First-principles data

| Crystal | Symmetry | System | Functional | Remark | Result |
|---|---|---|---|---|---|
| *CH<sub>3</sub>OH → *CH<sub>2</sub>OH + *H on Al<sub>3</sub>Ta(110) (Al-terminated) | - | - | harmonic transition-state theory on optB88-vdW//rev-vdW-DF2 | the same calculation in rev-vdW-DF2 missed its lab check on barriers | log10(k<sub>1</sub>/s⁻¹), forward step, T = 200 °C -4.1; log10(k<sub>1</sub>/s⁻¹), forward step, T = 300 °C -1.3; log10(k<sub>1</sub>/s⁻¹), forward step, T = 400 °C 0.7; common logarithm of the reaction probability per molecule striking the surface from the gas at 300 °C -11.2 |
| InP | F-43m | 90° Lomer dislocation, Burgers vector 1/2⟨110⟩, line along ⟨110⟩, glide plane (001), core structure: 5/7 ring, dipole array with cores 21 Å apart | r²SCAN | not checked against measurements; the crystal between the cell's cores is strongly sheared | min. bond angle (P core) 92 deg; widest bond angle at the phosphorus core 129 deg; (ΔV/V<sub>bulk</sub>)_min of the atomic Voronoi cells at the P core -10.0 %; max. ΔV/V<sub>bulk</sub> of the atomic Voronoi cells at the P core 14.6 % |
| bare Cu(111) | - | reaction HfCp(NMe2)3 → C11H22HfN3* + H* (by C-H scission; HfCp(NMe2)3 = (cyclopentadienyl)tris(dimethylamido)hafnium) at a full inhibitor layer of methanethiol (bound by MeSH → CH3S* + ½ H2; 6.1 per nm²), 1.48 nm² cell, gas at 10 Pa | transition-state theory on optB88-vdW//r2SCAN+rVV10 | not checked against measurements; the inhibitors move aside, over an unknown barrier; with estimated vibrations | Arrhenius activation energy for reaction from the adsorbed state (250 °C) 2.09 eV; log10(k/s⁻¹) from the adsorbed state at 250 °C -7.4; log10 of the reaction probability per impingement at T = 250 °C -18.7 |
| wurtzite-type AlN with zinc substituted on 8.33% and titanium on 8.33% of the cation sites | - | (0001) film, ε<sub>xx</sub> = ε<sub>yy</sub> = +3%, single SQS cell (Al<sub>40</sub>Zn<sub>4</sub>Ti<sub>4</sub>N<sub>48</sub>), single ferroelectric domain | PBEsol | the same calculation in r2SCAN+rVV10 missed its lab check | effective piezoelectric coefficient d<sub>33</sub>,f of a clamped film along the film normal 12.67 pm/V |